CaIn2 in P63/mmc, r2SCAN-optimized geometry
functional: LAK
Fermi velocity averaged over the Fermi surface: 6.55 ×10⁵ m/s

LuAu3Al7 in R-3c, r2SCAN-optimized geometry
functional: HSE06
Fermi velocity averaged over the Fermi surface: 7.99 ×10⁵ m/s

MgCu2-type BaPd2, r2SCAN-optimized geometry
functional: r2SCAN
Fermi velocity averaged over the Fermi surface: 4.60 ×10⁵ m/s

ZrP2 in Pnma, r2SCAN structure, axes b < a < c
functional: r2SCAN
Fermi velocity averaged over the Fermi surface: 5.50 ×10⁵ m/s

LuNiP in P63/mmc, r2SCAN structure
functional: HSE06
Fermi velocity averaged over the Fermi surface: 6.27 ×10⁵ m/s

ZrHg3 in Pm-3m, r2SCAN-optimized geometry
functional: r²SCAN + SOC
remark: the lattice has imaginary phonons at 295 K in one or more functionals
Fermi velocity averaged over the Fermi surface: 4.78 ×10⁵ m/s

Hf6CoBi2 in P-62m, r2SCAN-optimized geometry
functional: PBEsol
Fermi velocity averaged over the Fermi surface: 3.72 ×10⁵ m/s

BaPdAs2 in Cmcm, r2SCAN structure, axes c < a < b
functional: HSE06
Fermi velocity averaged over the Fermi surface: 8.00 ×10⁵ m/s

Pt5AlP in P4/mmm, r2SCAN-optimized geometry
functional: r²SCAN + SOC
Fermi velocity averaged over the Fermi surface: 7.21 ×10⁵ m/s

C11b Hf2Cu, r2SCAN-optimized geometry
functional: HSE06
Fermi velocity averaged over the Fermi surface: 5.39 ×10⁵ m/s

OsSi in Pm-3m, r2SCAN-optimized geometry
functional: HSE06
Fermi velocity averaged over the Fermi surface: 13.7 ×10⁵ m/s